Simulation summary

Task: estimate the r²SCAN result for Dy3WO9B [P6_3, no. 173].
Answer: avg. Bader vol. (Dy) 13.1 Å3, avg. Bader vol. (W) 8.8 Å3, avg. Bader vol. (B) 1.4 Å3 and avg. Bader vol. (O) 12.8 Å3

Task: estimate the r²SCAN+U result for NpRb2I2Cl4 [I4/mmm, no. 139].
Answer: avg. Bader vol. (Rb) 32.3 Å3, avg. Bader vol. (Np) 19.0 Å3, avg. Bader vol. (I) 52.0 Å3 and avg. Bader vol. (Cl) 36.7 Å3

Task: estimate the r²SCAN+rVV10 result for C15H12S4 [P2_12_12, no. 18].
Answer: avg. Bader vol. (C) 10.9 Å3, avg. Bader vol. (H) 6.0 Å3 and avg. Bader vol. (S) 26.1 Å3

Q: What does r²SCAN give for ZrMn5P3 [P21/m]?
A: The avg. Bader vol. (Zr) is 13.5 Å3, the avg. Bader vol. (Mn) is 10.8 Å3 and the avg. Bader vol. (P) is 17.0 Å3.

Q: What does r²SCAN+rVV10 give for C9H12N4S [P-1]?
A: The avg. Bader vol. (C) is 9.3 Å3, the avg. Bader vol. (H) is 5.7 Å3, the avg. Bader vol. (N) is 12.7 Å3 and the avg. Bader vol. (S) is 30.6 Å3.

Q: What does r²SCAN give for yttrium iron gallium carbide (YFe2GaC) [Cmcm, no. 63]?
A: The avg. Bader vol. (Y) is 14.0 Å3, the avg. Bader vol. (Fe) is 13.3 Å3, the avg. Bader vol. (Ga) is 16.7 Å3 and the avg. Bader vol. (C) is 14.2 Å3.

Task: estimate the r²SCAN result for MnGe2Te2F2 [P-4m2, no. 115].
Answer: avg. Bader vol. (Mn) 16.3 Å3, avg. Bader vol. (Ge) 16.6 Å3, avg. Bader vol. (Te) 35.9 Å3 and avg. Bader vol. (F) 12.4 Å3

Q: What does r²SCAN give for intermetallic Fe2Pd6Au [C2/m, no. 12]?
A: The avg. Bader vol. (Fe) is 10.8 Å3, the avg. Bader vol. (Pd) is 15.5 Å3 and the avg. Bader vol. (Au) is 17.8 Å3.

Task: estimate the r²SCAN result for intermetallic Ca2Ir3InGa4 [P-4m2, no. 115].
Answer: avg. Bader vol. (Ca) 13.5 Å3, avg. Bader vol. (Ir) 26.6 Å3, avg. Bader vol. (In) 19.7 Å3 and avg. Bader vol. (Ga) 15.8 Å3

Q: What does r²SCAN give for copper chromium titanium sulfide (CuCrTiS4) [P2/m, no. 10]?
A: The avg. Bader vol. (Cu) is 11.1 Å3, the avg. Bader vol. (Cr) is 9.4 Å3, the avg. Bader vol. (Ti) is 8.8 Å3 and the avg. Bader vol. (S) is 22.2 Å3.

Task: estimate the r²SCAN+rVV10 result for C18H10FeN6Pd [Pnnm, no. 58].
Answer: avg. Bader vol. (Fe) 7.6 Å3, avg. Bader vol. (Pd) 19.2 Å3, avg. Bader vol. (C) 12.1 Å3, avg. Bader vol. (N) 15.6 Å3 and avg. Bader vol. (H) 6.6 Å3

Q: What does r²SCAN+rVV10 give for Ba2SrCa3Te6 [C2/m]?
A: The avg. Bader vol. (Ba) is 28.4 Å3, the avg. Bader vol. (Sr) is 21.1 Å3, the avg. Bader vol. (Ca) is 15.3 Å3 and the avg. Bader vol. (Te) is 52.1 Å3.

Q: What does r²SCAN give for VPN3 [Amm2, no. 38]?
A: The avg. Bader vol. (V) is 8.2 Å3, the avg. Bader vol. (P) is 3.5 Å3 and the avg. Bader vol. (N) is 15.9 Å3.

Q: What does r²SCAN give for intermetallic VCoIrZn [F-43m, no. 216]?
A: The avg. Bader vol. (V) is 9.2 Å3, the avg. Bader vol. (Co) is 11.9 Å3, the avg. Bader vol. (Ir) is 19.7 Å3 and the avg. Bader vol. (Zn) is 10.5 Å3.

Task: estimate the r²SCAN+rVV10 result for La6Se5S [C2/m, no. 12].
Answer: avg. Bader vol. (La) 23.4 Å3, avg. Bader vol. (Se) 32.5 Å3 and avg. Bader vol. (S) 28.6 Å3

Task: estimate the r²SCAN+rVV10 result for C12H4Cl4O2 [P-1, no. 2].
Answer: avg. Bader vol. (C) 9.3 Å3, avg. Bader vol. (H) 5.3 Å3, avg. Bader vol. (O) 17.2 Å3 and avg. Bader vol. (Cl) 29.3 Å3